First-principles data

Formula & Symmetry & System & Functional & Remark & Result \\
\hline
Me2Al(OiPr) on bare Cu(100) & - & adsorbed as the whole molecule, 0.99 per square nanometre & r²SCAN+rVV10 & - & net QTAIM charge of the adsorbate 0.06 e; adsorption-induced work function change -0.68 eV \\
hcp Ru (11-21)[1-100] symmetric tilt grain boundary containing Hf & - & Ru substitutional site, 3.2 Å off the boundary plane, 1 solute/0.84 nm² & DFT (r2SCAN) & this method missed its lab check & E_seg relative to a substitutional site in bulk Ru (negative if bound) -0.07 eV \\
wurtzite GaN & P63mc & Ca on Ga's site next to Mn on Ga's site, net spin 3 μB at charge 0 and 4 μB at charge -1 & DFT (r2SCAN) & from an extrapolated curve; such barriers missed their lab check, and real ones can be far lower & classical hole-capture energy barrier from the crossing of the configuration-coordinate curves, initial charge -1 0.34 eV \\
clean Mo(110) surface & - & C atom (bonded to 3 H and C; C-C 1.52 Å) of intact adsorbed Ru(EtCp)2, coverage 0.89 × 10¹⁴ cm⁻² & PBEsol ΔSCF on r²SCAN+rVV10 geometries & not checked against measurements; partly dissociated, with a bond stretched by over 18% & core-level C 1s binding-energy shift (relative to C bonded to 3 H and C in gaseous Ru(EtCp)2, after adding the adsorbate-free surface's work function) -0.70 eV \\
amorphous HfO2 with 6.7 F per nm² & - & surface Hf atom (bonded to 6 O, and to F of the adsorbate; 3.7 Å below the adsorbate-free surface's top heavy atom) beside intact adsorbed MoF6, coverage 0.84 per nm² & PBEsol ΔSCF on r²SCAN+rVV10 geometries & its lab check passed, but had no case like this; one small patch, and a learned potential made the glass; the surface is metastable, as it has a lower form; a bond of the surface opens; less sure for a transition metal in a compound & binding energy offset of the hafnium 4f7/2 photoemission peak from the substrate's own peak 0.27 eV \\
otherwise H-covered InN(0001) & - & reaction B(C2H5)3(g) + NH2* → NH(B(C2H5)2)* + C2H6(g) (exchange with a surface group; the two bonds swap partners) at a surface In atom, H on three top atoms in four, a neighbouring In bears H, 1.30 nm² cell & rev-vdW-DF2//r²SCAN+rVV10 & not checked against measurements; the surface rearranged as it relaxed & forward barrier from an intermediate state 1.31 eV; transition state energy with respect to the isolated reactants -0.28 eV; reverse barrier from the adsorbed products 0.89 eV \\
surface reaction SiH3CH3* → SiH2CH3* + H* on silicon-terminated CoSi2(111) precovered with 1.3 iPr-amd/nm² & - & 1.49 nm² cell, iPr-amd: N,N'-diisopropylacetamidinate & r²SCAN+rVV10//rev-vdW-DF2 & the same calculation in rev-vdW-DF2 missed its lab check on clean surfaces' barriers; the clean surface's cell may differ in width; it binds differently on the clean surface & transition-state destabilisation relative to the clean surface, both energies referenced to the gas (positive = less stable) 0.26 eV \\
bare α-Al2O3(1-102) slab & - & etch step CF3I(g) → CF3 (on 1 Al and 1 O) + I (on 2 Al) (CF3I breaking its C-I bond), lateral cell size: 1.22 nm² & HSE06-D3(BJ)//r²SCAN+rVV10 & not checked against measurements & energy change on adsorption of the intact reactant (negative if bound) -0.79 eV; ΔE (separated reactants → product) -2.09 eV \\
amorphous Ga2O3 & - & O atom (neighbours Ga at 1.77 Å (which has 4 O), Ga at 1.78 Å (4 O); 1.89 Å from the defect) at an O vacancy (charge +2; the missing O was bonded to 3 Ga; nearest metals Ga at 2.4 Å, Ga at 2.7 Å, Ga at 2.8 Å, Ga at 3.0 Å and Ga at 3.0 Å) & r²SCAN with half a core hole & such values missed their lab check; a learned potential made the glass & chemical shift of the O K absorption edge onset vs. the same atom with the defect absent -0.82 eV; change in oxygen K-edge X-ray absorption centroid energy from that of the same atom without the defect -0.11 eV \\
amorphous Al2O3 film on amorphous InGaZnO4 & - & Al atom (bonded to 4 O at 1.76 to 1.83 Å; 2.7 Å from the defect's centre; 1.7 Å into the amorphous Al2O3 from the interface) at an O vacancy with added N (charge +4; spin moment 1 μB; 0.4 Å into the amorphous Al2O3 from the interface) in a stack & PBEsol ΔSCF on HSE06 geometries & atoms' shifts narrowly missed their lab check; one small model of the interface; includes a wider rearrangement of the stack; an unsure alignment; atoms move off their sites; the passivant doesn't stay bonded at the defect; the frozen core made Al's shifts 12% off in test molecules & contribution of initial-state effects to the aluminum 2p XPS shift compared with the same atom without the defect 1.88 eV; ΔEB^final(Al 2p), screening term only, vs. the same atom without the defect -0.10 eV \\
α-quartz silica & P3_221 & C_Si–Ge_Si, N↑ − N↓ equivalent to 0 μB at q = 0 and 1 μB at q = -1 & DD-r²SCAN & one charge is never the lowest (negative U); such values missed their lab check & Franck–Condon relaxation energy in charge state 0 after a vertical transition from charge state -1 2.92 eV \\
Ge dangling bond bonded to two Si atoms and one Ge atom near the interface between SiO2 and fully relaxed Si0.5Ge0.5(001) & - & 0.9 Å into the Si0.5Ge0.5 from interface 1, total charge 0, reaction: Ge-H + H2O → Ge-OH + H2 & r²SCAN + transition-state theory with a kT/h prefactor & one path at one site in one model; not checked against measurements & log10 of the zero-point-energy-corrected forward reaction frequency in Hz (s⁻¹) at 125 °C -12.6; log10 of the zero-point-energy-corrected forward reaction frequency in Hz (s⁻¹) at 400 °C -2.0; decadic logarithm of the ZPVE-corrected rate constant of the reverse reaction in s⁻¹ at 125 °C 2.9; decadic logarithm of the ZPVE-corrected rate constant of the reverse reaction in s⁻¹ at 400 °C 7.2 \\
interstitial H near the interface of Al2O3 on In-terminated InAs(001) & - & 0.9 Å into the amorphous Al2O3 from interface 2, the lower cation-terminated (001) face of InAs against Al2O3, bonded to 1 O at charge +1, bonded to 1 Al at charge -1 & hybrid DFT (HSE06) & one site in one model; its depth differs with its charge & total spin moment in charge state -1 0.00 μB; nearest-neighbor distance of the H atom, to Al, charge state -1 1.648 Å; Q(H) from IAO analysis, charge state -1 -0.28 e \\
bare wurtzite ZnO(10-10) & - & ordered monolayer of the amine C4H11N (R-NH2 → RNH2*, R = butyl), 2.98 molecules per nm², 1 per cell & r²SCAN+rVV10 on rev-vdW-DF2 geometries & this kind of calculation missed its lab check; such changes were mostly too negative & vacuum level shift ΔE_vac on coating, excluding band bending -2.05 eV \\
h-boron nitride & P6_3/mmc & Be_B–C_B, at the measured lattice, charge -1, spin 1/2, about Cs symmetry, nucleus: B with 3 N at 1.41 to 1.48 Å, 2.47 Å from the atom with the most spin & hybrid DFT (HSE06) & - & e²qQ/h for ¹¹B 3.12 MHz; EFG asymmetry parameter η 0.24; N↑ − N↓ in the atom's Voronoi cell 0.082 electrons; s-projected spin magnetization within the atom's PAW sphere 0.003 electrons; local p-channel spin population (PAW-sphere projection) 0.045 electrons \\
3C-silicon carbide & - & N_C–V_Si, 3C polytype, -1 charge state, S = 1, approximately C_3v symmetry & r²SCAN on HSE06 geometries & such values missed their lab check; not corrected for spin contamination & spin-spin dipolar zero-field splitting parameter D 2067 MHz; magnitude of the zero-field splitting parameter E (spin-spin contribution only) 0.00 MHz \\